When Ge_Ga in LaGaOSe2 (Pca21) (1/8 substitution) is calculated with vdW-DF2, the net spin magnetic moment per cell is 1.003 Bohr magnetons and the maximum site-projected spin moment is 0.157 Bohr magnetons.
We ran PET-OMat-S (machine-learned potential) on a Ba3Ga2Ge2(010) slab (Immm) (d_slab = 12.4 Å) and found that its specific surface energy is 0.57 J m-2.
When a CdSnO3(010) slab (P21/m) (d_slab = 6.5 Å) is calculated with MACE-MPA-0 (machine-learned potential), the specific surface energy is 0.94 J m-2.
When Sr3TiO5 (I4/mcm) is calculated with optB88-vdW, the calculated largest Eg near the Fermi energy is 3.164 eV and the calculated E_LUMO − E_HOMO is 3.164 eV.
We ran PET-OMat-S (machine-learned potential) on a neutral Se vacancy (site 6 of 8) in Cd7HgSe8 (P3m1) (48-atom cell, from the pure elements) and found that its E_f is 2.79 eV.
We ran rVV10 on Pt_Sb in SnSb2Te4 (R-3m) (1/8 substitution) and found that its substitution energy is 0.53 eV.
We ran PET-MAD-S 1.6 (machine-learned potential) on SrMo8C9 (R3m) (short dopant–dopant distance) and found that its pairwise interaction energy ΔE_int (positive = repulsive) is -1.582 eV.
When VW2Si6 (C222) is calculated with hybrid DFT (HSE06) (remark: doubtful: it includes the strain energy of another functional's geometry), the formation energy from the elements is -0.39 eV/atom.